When a single Rh atom adsorbed on the H-passivated Si(100)-2×1 surface with one H per dimer atom (with any surface reaction taken into account) is calculated with r2SCAN+rVV10 (remark: this method missed its lab check; an atom lies within the surface; it reacts with the surface, and a lower structure may well be missing), the adatom binding energy Eb, free-atom reference (positive = bound) is 4.77 eV.

We ran RPBE on rescaled r2SCAN geometries on P hopping between interstitial positions in copper in Fm-3m (remark: not checked against measurements) and found that its migration energy for three-dimensional diffusion excluding zero-point energy is 0.54 eV and its 3D diffusion barrier with r2SCAN zero-point correction is 0.53 eV.

When the elementary step CH3NH2* → CH2NH2* + H* at the Co/Si-terminated (100) surface of CoSi is calculated with optB88-vdW//rev-vdW-DF2 (remark: the same calculation in rev-vdW-DF2 missed its lab check), the barrier height from the adsorbed reactant to the transition state is 1.17 eV and the apparent activation barrier, referenced to the gas-phase reactant is -0.28 eV.

When an extra Ge atom in amorphous Al2O3 (charge +2, mean over cells) is calculated with r2SCAN (remark: a learned potential made the glass), the Q_Bader(Ge) at the initial minimum of the migration path is 1.31 e, the total magnetization at the starting point of the migration path is 0 μ_B, the NN distance of Ge (initial state, IS, of the migration path) is 1.86 Å and the deformation energy of the glass, initial site of the hop is 4.46 eV.

We ran r2SCAN+rVV10 on the reaction [C4H9O3P]H* + MoF6 → [C4H9O3P]MoF5* + HF at a full inhibitor layer of butylphosphonic acid (bound by BuPO3H2 + OH* → PC4H10O3* + H2O; 3.4 per nm²) on a-SiO2 with a surface OH coverage of 4.1 per nm² (in-plane cell area 1.45 nm²) (remark: not checked against measurements; one patch of a glass that a learned potential made; the slab has a lower form) and found that its reaction energy between isolated reactants and isolated products is 0.43 eV.

When the reaction SiF2* → SiF* + F* on Si-terminated NiSi2(111) is calculated with rev-vdW-DF2 (remark: not checked against measurements), the energy change of the surface reaction, each species adsorbed on its own is -0.02 eV.

When the gas-phase dissociative electron attachment e⁻ + Mo(EtCp)(CO)(NO) → Mo(CO)(NO)⁻ + EtCp is calculated with ωB97M-V//ωB97X-D3(BJ) (remark: not checked against measurements; spin-contaminated), the 0 K thermochemical threshold energy is 3.42 eV.

When a Zn atom (neighbours O at 1.93, 1.94 and 2.11 Å; nearest metal In at 3.00 Å; 1.89 Å from the defect) at an O vacancy (charge +1; the missing O was bonded to 2 In, 1 Ga and 1 Zn; nearest metals Ga at 1.8 Å, Zn at 1.9 Å, In at 2.7 Å, In at 2.7 Å and Zn at 3.3 Å) in amorphous In-Ga-Zn oxide (In:Ga:Zn = 2:1:2) is calculated with r2SCAN (remark: not checked against measurements; a learned potential made the glass; the isotropic part lacks core polarization; this form is never the stable one in HSE06), the isotropic part of the ⁶⁷Zn hyperfine interaction is 217 MHz, the ⁶⁷Zn HFC tensor principal value of least magnitude is 208 MHz, the intermediate-magnitude ⁶⁷Zn A-tensor principal component is 209 MHz and the principal value of A(⁶⁷Zn) with the largest magnitude is 232 MHz.

We ran RPBE//rev-vdW-DF2 on the Langmuir–Hinshelwood step NH3* + O* → NH2* + OH* on the (0001) surface of Ru precovered with 7.9 O per nm² (slab cell with a surface area of 1.02 nm²) (remark: not checked against measurements) and found that its energy change of the surface reaction, each species adsorbed on its own is 0.75 eV.

We ran PBEsol on Zr2NiP2 in P63/mmc (r2SCAN structure) and found that its average Fermi velocity is 4.97 ×10⁵ m/s.

We ran ωB97M-V//PBE0-D3(BJ) on the gas-phase reaction La(NEt2)3 → LaH(NEt2)2 + EtN=CHMe (remark: not checked against measurements; the saddle lies below the separated products) and found that its ΔH^‡(298 K), single step is 87.8 kJ/mol, its one-step Gibbs energy of the transition state relative to the reactants at 298 K and 1 bar is 87 kJ/mol, its one-step Gibbs energy of the transition state relative to the reactants at 500 K and 1 bar is 86 kJ/mol and its one-step Gibbs energy of the transition state relative to the reactants at 700 K and 1 bar is 86 kJ/mol.

We ran LDA on r2SCAN+rVV10 geometries on a Pca2_1 ZrO2 (111) slab in vacuum (10 cation layers) (polar axis ∥ c, H2O adsorbed on both sides (4 per side per 46 Å² cell), the positive side losing 1 H⁺ per cell to the negative side) (remark: not checked against measurements) and found that its γ_surf (mean of both faces, relative to the crystal and free H2O at 0 K) is -0.73 J m⁻², its energy with respect to the bulk monoclinic (P21/c) phase and isolated H2O at 0 K is -64.6 meV per cation, its relative energy of the parent bulk polymorph, referenced to bulk monoclinic P21/c is 40.1 meV per cation and its ΔE_ads per cell for H2O on the clean film (negative for exothermic adsorption) is -13.857 eV.

We ran r2SCAN+rVV10 on tetragonal (P4mm) KNbO3(001) sandwiched between short-circuited Pd(001) electrodes (16 cation planes thick, ending in NbO2 below and KO above, fcc Pd strained to fit the film, abrupt single-domain model, polarized toward the top interface, at the interface that the polarization points toward) (remark: not checked against measurements) and found that its interface distance d from the film's terminal cations to the electrode's first atomic layer is 2.57 Å, its interface-plane rumpling on the electrode side is 0.38 Å, its Bader charge per unit area of the electrode half nearer the interface is 0.25 e/nm², its average net charge on the film's outermost oxygen atoms from Bader analysis is -1.12 e and its signed distance from the film's outermost cation plane to its outermost oxygen atom (outward positive) is 0.07 Å.

When one Ta atom on a perfect, vacancy-free 1H-WSe2 ML sheet (freestanding) is calculated with RPBE on r2SCAN+rVV10 geometries (remark: not checked against measurements; the highest hop lies on one face, not in the crossing; assumes that the spin changes freely; a lower state that displaces an atom of the sheet isn't counted), the activation energy for penetration of the sheet from its lowest-energy site is 1.08 eV.

We ran LAK on r2SCAN geometries on an O atom (bonded to 2 Ga and 1 Zn; 3.93 Å from the defect) at an O vacancy holding one H (charge -1; as H on metal; the missing O was bonded to 3 In; nearest metals In at 1.6 Å, In at 1.9 Å, In at 2.1 Å, Zn at 3.0 Å and Zn at 3.3 Å) in reduced-density amorphous InGaZnO4 (ρ = 4.75 g cm⁻³) (remark: such values missed their lab check; a learned potential made the glass; it may ionize in a larger cell; metals trap two of the electrons, and in HSE06 such forms are almost never as stable as charge +1) and found that its ¹⁷O quadrupole coupling constant (C_Q) is 4.99 MHz.

We ran scalar-relativistic MP2 on an isolated Ca⁰–Ba⁰ atom pair (lowest-lying state found, measured from the free-atom dissociation limit) (remark: not checked against measurements; the basis may hold a barely bound electron too tightly) and found that its interatomic potential at 0.6 Å is 1061.5 eV.